Computed values

MgO (Fm-3m), Ga on Mg's site next to Li on Mg's site, charge 0
functional: r2SCAN meta-GGA
net Bader charge of one magnesium atom located 4.4 Å from the centre of the defect: 1.67 e